Calculated properties

r²SCAN gives the (131) surface of YNi4Si (Cmmm) (no spin) an E$_{vac}$ − E$_F$ of 4.14 eV.
r²SCAN gives orthorhombic GaFeMn (101) (Pnma) an E$_{vac}$ − E$_F$ of 4.23 eV.
r²SCAN gives orthorhombic ZnHf$_2$N (011) (Cmcm) an E$_{vac}$ − E$_F$ of 3.77 eV.
r²SCAN predicts that the (10-12) surface of Mn4FeGe3 (P-31m) has an E$_{vac}$ − E$_F$ of 4.39 eV.